Computed values

Fe₃Co₂ [R-3m], (0001) surface, d_slab = 8.2 Å by GGA-PBE → γ_surf 2.6 J m⁻²
Pb2TeS [P4/mmm], (110) surface, 9.5 Å film by PET-OMat-S (machine-learned potential) → γ_surf 0.2 J m⁻²
CoPdSi₂ [P2₁], (100) surface, d_slab = 9.2 Å by GGA-PBEsol → γ_surf 1.1 J m⁻²
lanthanum yttriate [P3m1], (11-20) surface, d_slab = 3.8 Å by GGA-PBE → γ_surf 0.9 J m⁻²
Li₃LaPSb [P3m1], (11-20) surface, d_slab = 8.9 Å by GGA-PBE → γ_surf 0.7 J m⁻²
chalcopyrite copper aluminium disulphide, (110) surface, d_slab = 7.5 Å by PET-MAD-S 1.6+D3(BJ) (machine-learned potential) → γ_surf 0.8 J m⁻²
Mo₂AsP [Pmn2₁], (100) surface, d_slab = 8.2 Å by SevenNet-0 (machine-learned potential) → γ_surf 1.3 J m⁻²
theta-aluminium oxide, (100) surface, d_slab = 17.2 Å by GGA-PBEsol → γ_surf 0.8 J m⁻²; vs measured: Al2O3 (phase not stated): mean surface energy = 0.905 J/m² (face)